## amorphous indium zinc oxide (2:1 In:Zn) with one O replaced by N, parent site O, CN = 4: Zn 1.98 Å, In 2.12 Å, In 2.12 Å, In 2.59 Å, Fermi level: CBM, references: ½N₂, ½O₂
HSE06 results
remark: a learned potential made the glass; not checked against measurements, and a related check on crystals missed; one site in one model
defect formation energy E^f[X^q] for q = +1: 5.31 eV
defect formation energy E^f[X^q] for q = -1: 4.30 eV

## Mo(110), with half a layer of O in threefold hollows (2×1), Hf atom (bonded to 4 N, and to 2 O of the surface) of intact adsorbed Hf(NMe2)4, coverage 0.89 per nm²
r²SCAN ΔSCF on r²SCAN+rVV10 geometries results
remark: not checked against measurements; partly dissociated, with a bond stretched by over 18%; at best metastable, as a reacted form is lower; less sure for a transition metal in a compound
core-level Hf 4f7/2 binding-energy shift (relative to Hf bonded to 4 N in gaseous Hf(NMe2)4, after adding the adsorbate-free surface's work function): 0.82 eV
initial-state part of the Hf 4f7/2 shift (relative to Hf bonded to 4 N in gaseous Hf(NMe2)4, after adding the adsorbate-free surface's work function): 2.55 eV
final-state (screening) part of the Hf 4f7/2 shift (relative to Hf bonded to 4 N in gaseous Hf(NMe2)4, after adding the adsorbate-free surface's work function): -1.73 eV

## m-HfO₂ (1̄01) slab in vacuum (P21/c, 5 cation layers), bare surfaces
one-shot HSE06 on r²SCAN+rVV10 orbitals and geometries results
remark: not checked against measurements; the k-mesh can miss a band edge
mean ionization potential (IP) of the top and bottom surfaces: 7.62 eV
depth of the conduction band minimum below the vacuum level, averaged over both faces: 2.00 eV
calculated bandgap energy (counting any surface states): 5.6 eV

## N₂OSi₂ in Cmc2₁, (C_N–Hᵢ) defect complex, charge -1, spin 1/2, about C1 symmetry, nucleus: H with 1 C at 1.76 Å and 1 Si at 1.80 Å, part of the defect and with the most spin
HSE06 results
remark: this charge is never the stable one
¹H isotropic hyperfine coupling constant: 564 MHz
axial component b of the ¹H hyperfine tensor (with A∥ = a + 2b): 12.7 MHz
atomic spin population (Voronoi partitioning): 0.357 electrons
s-projected spin magnetization within the atom's PAW sphere: 0.148 electrons
N_p↑ − N_p↓ in the atom's PAW sphere: 0.006 electrons